crystal, system, functional, remark, result
amorphous InGaZnO4 of low density (5.53 g/cm³), "Zn atom (neighbours O at 1.87, 1.94, 1.95 and 2.06 Å; nearest metal Ga at 2.87 Å; 3.35 Å from the defect) at interstitial H (charge 0; as H on metal; nearest metals Zn at 1.8 Å, Zn at 1.8 Å, Zn at 2.5 Å, Zn at 2.6 Å and Ga at 2.8 Å)", HSE06 on r2SCAN geometries, a learned potential made the glass; the structure isn't a minimum in HSE06; the isotropic part lacks core polarization; this form is never the stable one in HSE06, isotropic HFCC of ⁶⁷Zn -5.4 MHz; principal ⁶⁷Zn HFCC (smallest in magnitude) -4.2 MHz; intermediate-magnitude principal value of the ⁶⁷Zn hyperfine tensor -6.0 MHz; principal ⁶⁷Zn HFCC (largest in magnitude) -6.1 MHz
"Al2O3 (amorphous, 7.2 surface OH per nm²)", "surface O atom (bonded to H, and to O of the adsorbate; accepting an H bond from O; 0.2 Å above the adsorbate-free surface's top heavy atom) beside reacted atomic O (turned into HO2 (with OH from the slab, on Al)), θ = 0.90 nm⁻²", HSE06 ΔSCF on r2SCAN+rVV10 geometries, "one small patch, and a learned potential made the glass; the surface is metastable, as it has a lower form; other products may be lower; less sure, as electrons probably drifted into a level that the hole pulls down", "O 1s core-level binding energy (CLBE, from the surface's pre-adsorption vacuum level, aligned to one measured peak) 538.87 eV; O 1s binding energy shift relative to the substrate peak 2.88 eV"
the gas-phase dissociative ionization e⁻ + TiCl2Br2 → TiCl2Br⁺ + Br + 2 e⁻, -, r2SCAN-D4//ωB97X-D3(BJ), not checked against measurements, thermochemical threshold at 0 K 12.08 eV
F_O defect in a-In-Ga-O (In/Ga = 2/1), "Q = +1, fluoride ion, CN = 3, r(Ga–F) = 2.01 Å, r(In–F) = 2.15/2.32 Å", r2SCAN, a learned potential made the glass, highest harmonic vibrational frequency of the defect atoms (host fixed) 423 cm⁻¹; Bader charge of that F -0.79 e